cubic PbTiO3 (Pm-3m), at 2.5 GPa; HSE06; theoretical bandgap energy 2.68 eV
Cu1 Mn1 O2 (P-1, triclinic), biaxial ε∥ = +2.4%, (100) plane; PBE; theoretical bandgap energy 0.73 eV
hexagonal-diamond germanium, shear strain of +4.5% between the [1-100] and [0001] directions; PBEsol+SOC; theoretical bandgap energy 0.00 eV
Co3 Rh1 Ru2 Ta2 (C2/m, monoclinic); WC; theoretical bandgap energy 0.00 eV
ZnSe (P4/nmm); PBE+D3(BJ); theoretical bandgap energy 1.54 eV [measured: ZnSe (cubic, F-43m): band gap = 2.8 eV]
Cu1 Ga1 O8 W2 (C2/c, monoclinic), biaxial ε∥ = -1%, (100) plane; WC; theoretical bandgap energy 0.80 eV
Be1 Te2 (Pa-3, cubic); PBEsol0; theoretical bandgap energy 1.05 eV
ordered Ga2.5Al2.5C3N (P3m1, trigonal); HSE06@PBE; theoretical bandgap energy 1.64 eV
Na3SI (R3), on the lattice of Ag3SI; GW (G0W0@PBE); theoretical bandgap energy 4.72 eV
Ta1 W7 (C2/m, monoclinic), biaxial ε∥ = -0.75%, (001) plane; BLYP; theoretical bandgap energy 0.00 eV
Br1 Cl1 Cs2 I4 Sn1 (I4mm, tetragonal); PBE; theoretical bandgap energy 0.46 eV
6H-SiC (P63mc), started as P63mc; HSE06; theoretical bandgap energy 2.96 eV [measured: band gap = 3.0 eV (6H, 298 K)]
ordered Sc0.75Al0.25N (P4/mmm, tetragonal), uniaxially strained by -2.4% along [110]; PBEsol; theoretical bandgap energy 0.00 eV
W2Mo2SeTe7 (P3m1), -3% biaxial strain in the (0001) plane, other dimensions held; rev-vdW-DF2; theoretical bandgap energy 0.47 eV
Cd1 O3 Zn2 (Cmc21, orthorhombic), biaxial ε∥ = -2%, (001) plane; HSE06@PBE; theoretical bandgap energy 1.73 eV
B2 N1 P1 (Cmm2, orthorhombic); vdW-DF2; theoretical bandgap energy 0.70 eV
ordered Mg0.5Zn0.5S0.5Se0.5 (R3m, rhombohedral), in the CdZnSSe lattice; PBE; theoretical bandgap energy 1.50 eV
La2Se2HI (Pmm2), +2% biaxial strain in the (100) plane; r2SCAN; theoretical bandgap energy 0.54 eV
Au1 Cs2 I6 Tl1 (P4/mmm, tetragonal), at a pressure of 8 GPa; PW91; theoretical bandgap energy 0.00 eV
Al2 As1 B2 N2 P1 (P-6m2, hexagonal), shear strain of +1.2% between the [11-20] and [0001] directions; PBE+D3(BJ); theoretical bandgap energy 0.00 eV
ordered In0.75Ga0.25N (P3m1, trigonal), uniaxially strained by +0.8% along [0001]; HSE06; theoretical bandgap energy 0.80 eV
ordered Ba0.5Sr1.5AlNbO6 (I4mm, tetragonal); HSE06@PBE; theoretical bandgap energy 2.51 eV
TiSi2O6 (C2), -1.5% biaxial strain in the (001) plane; LDA; theoretical bandgap energy 4.48 eV
ordered Sn0.5Ge0.25Si0.25O2 (Cmmm, orthorhombic), biaxial ε∥ = +3%, (001) plane; HSE06; theoretical bandgap energy 2.52 eV